First-principles data

Cu2Bi2ZrO4Se2 [I4/mmm] was studied in rev-vdW-DF2, where its formation energy per atom equals -1.50 eV per atom.
Ca4 O8 Si1 Ti1 [Cmmm] was studied in DFT-r2SCAN, where its formation energy per atom equals -3.32 eV per atom.
Within DFT (LDA), In2 N1 Ti6 [P-3m1] (remark: doubtful: it includes the strain energy of another functional's geometry) is found to have a formation energy per atom of -0.72 eV per atom.
S4 V1 Y1 [I4_1/a] was studied in DFT-r2SCAN, where its formation energy per atom equals -1.35 eV per atom.
Hf2 Si2 Ta1 [P4/mbm] was studied in DFT-PBEsol, where its formation energy per atom equals -0.85 eV per atom.
Within DFT-PBEsol, Na2HCl [P4/mmm] is found to have a formation energy per atom of -0.96 eV per atom.
Within LAK, SnSSe [P63mc] (remark: doubtful: it includes the strain energy of another functional's geometry) is found to have a formation energy per atom of -0.40 eV per atom.
SiSn [P3m1] was studied in DFT (LDA), where its formation energy per atom equals 0.13 eV per atom.
Al3 Cu1 Ni2 [P3m1] was studied in mBEEF, where its formation energy per atom equals -0.26 eV per atom.
Within SevenNet-l3i5 (machine-learned potential), Ca1 Ir1 Mg2 [Cmcm] is found to have a formation energy per atom of -0.36 eV per atom.
Au1 Er1 Zn4 [F-43m] was studied in PET-OMat-S (machine-learned potential), where its formation energy per atom equals -0.26 eV per atom.
Ag3CuSe2 [Ibam] was studied in DFT-HSE06 (remark: doubtful: it includes the strain energy of another functional's geometry), where its formation energy per atom equals -0.16 eV per atom.